r2SCAN on r2SCAN+rVV10 geometries run on aminated m-HfO2(001) (3.8 μ-NH2 nm⁻², 3.8 μ-OH nm⁻²), surface Hf atom (bonded to 6 O, and to O of the adsorbate; 1.6 Å below the adsorbate-free surface's top heavy atom) beside reacted CO2 (turned into CH2NO2 (with NH2 from the slab, on Hf)), surface coverage 0.95 nm⁻² (remark: the surface is metastable, as it has a lower form; other products may be lower) finished: initial-state Bader charge of Hf (no core hole) = 2.66 e, q_Bader(Hf) with the core hole (hole charge included) = 2.81 e